Computed values

Q: What does HISS give for H interstitial adjacent to the In-terminated InAs(001)/HfO2 interface (0.8 Å into the amorphous HfO2 from interface 1, the upper cation-terminated (001) face of InAs against HfO2, bonded to 1 O at charge +1, bonded to 1 Hf + 1 In at charge -1) (remark: one site in one model; one charge is only metastable; the same calculation in HSE06 missed its lab check)?
A: The (+1/-1) charge transition level above the VBM of InAs is 1.46 eV.